formula & space group & system & method & result \\
\hline
ScCu₂AlO₄ & C2/m & +6.75% shear deformation between [010] and [100] & DFT (PBEsol) & energy relative to the unstrained structure 4.293 meV atom⁻¹; shear stress 1.810 GPa \\
Cs2NaFeF6 & Fm-3m & -1.5% biaxial strain in the (001) plane & SevenNet-0 (machine-learned potential) & energy relative to the unstrained structure 1.320 meV atom⁻¹; mean in-plane stress σ∥ (positive = tensile) -0.799 GPa \\